Computed values

r2SCAN+D3(BJ) gives trigonal Sn3VS7Te (space group P3m1) a formation energy from the elements of -0.64 eV atom⁻¹.

PBEsol gives orthorhombic ordered Zn0.5Cd0.5S0.25Se0.5Te0.25 (space group Amm2) a volume per atom of 25.6 Å³/atom.

B1WC gives monoclinic ordered Cs0.25Rb0.25K0.5I (space group P2/m) (pressurized to 2 GPa) a calculated smallest valence-to-conduction band gap at the same k-point of 5.082 eV.

r2SCAN predicts that rhombohedral InGaNSb (space group R3m) has a wavenumber of the lowest-lying optical phonon at the Brillouin zone centre (negative if imaginary) of 10.10 1/cm.

HSE06 gives tetragonal YZrNb2Ge2 (space group P4mm) a volume per atom of 19.7 Å³/atom.

PBEsol gives rhombohedral CsLi2LaI6 (space group R3) a compression modulus of 13 GPa.

HSE06 gives monoclinic Pd3Pt5B4 (space group Cm) a DOS within ~0.4 eV of E_F of 0.207 states/eV per atom and a highest Γ-point phonon frequency of the simulation cell of 701.0 1/cm.

rev-vdW-DF2 predicts that monoclinic Ba4Pt (space group P2/m) has a volume per atom of 53.5 Å³/atom.